DFT results

Dichlorobis(cyclopentadienyl)hafnium adsorbed on amorphous SiO2 film surface with an areal OH density of 4.1/nm² (1.45 nm² cell) was studied in ωB97M-V//r²SCAN+rVV10 (remark: not checked against measurements; one patch of a glass that a learned potential made; the reference surface relaxed to a lower form; the slab has a lower form), where its E_ads of the molecule (negative = bound) equals -1.39 eV.
Within RPBE//r²SCAN+rVV10, butylamine adsorbed on clean (0001) facet of Ru (1.01 nm² cell) (remark: not checked against measurements) is found to have an E_ads of the molecule (negative = bound) of -0.26 eV.
H2 adsorbed on amorphous Si3N4 surface with NH2 and NH densities of 4.3 and 4.3 nm⁻², respectively, bearing Mo(cht)(CO)2* formed from Mo(cht)(CO)3 by CO elimination (1.16 nm² cell) was studied in ωB97M-V//r²SCAN+rVV10 (remark: not checked against measurements; one patch of a glass that a learned potential made; the slab has a lower form), where its E_ads of the molecule (negative = bound) equals -0.09 eV.
Within optB88-vdW//r²SCAN+rVV10, tetrakis(ethylmethylamido)hafnium adsorbed on a full inhibitor layer of (dimethylamino)trimethylsilane (bound by SiMe3(NMe2) → SiC5H14N* + ½ H2; 2.0 per nm²), less one molecule per cell, on clean (110) facet of W (1.48 nm² cell) (remark: not checked against measurements) is found to have an E_ads of the molecule (negative = bound) of -1.88 eV.